Calculated properties

PET-OMat-S (machine-learned potential) gives CoRhCu2Al4 in Cmm2 an E_mix (ref. RhCuAl2 and CoCuAl2, both Cmme) of 7.073 meV/atom.